Calculated properties

Within r2SCAN+U, Cs2NaFeF6 (space group Fm-3m) is found to have a first-order pressure coefficient of the electronic gap of -4.8 meV/GPa, a computed V(dE_g/dV) of 0.20 eV, a computed direct-gap volume deformation potential aV of 0.20 eV, a fractional change in magnetic moment per fractional change in volume of 0.00 and a bulk modulus (K) of 42.5 GPa.
Hg2CdO2(SeO4) (space group P-1) was studied in DFT (r2SCAN), where its first-order pressure coefficient of the electronic gap equals -14.4 meV/GPa, its computed V(dE_g/dV) equals 0.81 eV, its computed direct-gap volume deformation potential aV equals 0.18 eV and its bulk modulus (K) equals 55.9 GPa.
Cs2CuVS4 (space group Fddd) was studied in r2SCAN+rVV10, where its first-order pressure coefficient of the electronic gap equals 7.2 meV/GPa, its computed V(dE_g/dV) equals -0.16 eV, its computed direct-gap volume deformation potential aV equals -0.25 eV and its bulk modulus (K) equals 21.6 GPa.
BaCu2P2S6 (space group P-1) was studied in DFT (r2SCAN), where its first-order pressure coefficient of the electronic gap equals 20.1 meV/GPa, its computed V(dE_g/dV) equals -0.72 eV, its computed direct-gap volume deformation potential aV equals -0.86 eV and its bulk modulus (K) equals 36.1 GPa.
C16H24Cl2N2O4 (space group P-1) was studied in r2SCAN+rVV10, where its first-order pressure coefficient of the electronic gap equals 10.2 meV/GPa, its computed V(dE_g/dV) equals -0.17 eV, its computed direct-gap volume deformation potential aV equals -0.12 eV and its bulk modulus (K) equals 16.8 GPa.
Within r2SCAN+U, BiFeO4 (space group I41md, No. 109) is found to have a first-order pressure coefficient of the electronic gap of 10.5 meV/GPa, a computed V(dE_g/dV) of -1.74 eV, a computed direct-gap volume deformation potential aV of -5.45 eV, a fractional change in magnetic moment per fractional change in volume of 0.09 and a bulk modulus (K) of 166 GPa.
Within DFT (r2SCAN), BaMg2O7Si2 (space group C2/c, No. 15) is found to have a first-order pressure coefficient of the electronic gap of 106 meV/GPa, a computed V(dE_g/dV) of -7.14 eV, a computed direct-gap volume deformation potential aV of -5.44 eV and a bulk modulus (K) of 67.1 GPa.
Sr2ScTaO6 (space group Fm-3m) was studied in DFT (r2SCAN), where its first-order pressure coefficient of the electronic gap equals 12.5 meV/GPa, its computed V(dE_g/dV) equals -2.11 eV, its computed direct-gap volume deformation potential aV equals -2.11 eV and its bulk modulus (K) equals 169 GPa.
aluminate sodalite Al6O12SSr4 was studied in DFT (r2SCAN), where its first-order pressure coefficient of the electronic gap equals 58.3 meV/GPa, its computed V(dE_g/dV) equals -5.20 eV, its computed direct-gap volume deformation potential aV equals -5.21 eV and its bulk modulus (K) equals 89.3 GPa.
Within r2SCAN+rVV10, ordered Cs0.5Rb0.5TlBr4 (space group I-4, No. 82) is found to have a first-order pressure coefficient of the electronic gap of -21.0 meV/GPa, a computed V(dE_g/dV) of 0.27 eV, a computed direct-gap volume deformation potential aV of 0.27 eV and a bulk modulus (K) of 12.7 GPa.
Within r2SCAN+rVV10, At2GeSc2 (space group R-3m, No. 166) is found to have a first-order pressure coefficient of the electronic gap of -60.1 meV/GPa, a computed V(dE_g/dV) of 1.70 eV, a computed direct-gap volume deformation potential aV of 1.12 eV and a bulk modulus (K) of 28.4 GPa.
GaLa3NiS7 (space group P63, No. 173) was studied in DFT (r2SCAN), where its first-order pressure coefficient of the electronic gap equals -39.7 meV/GPa, its computed V(dE_g/dV) equals 2.26 eV, its computed direct-gap volume deformation potential aV equals 1.00 eV, its fractional change in magnetic moment per fractional change in volume equals 0.17 and its bulk modulus (K) equals 57.0 GPa.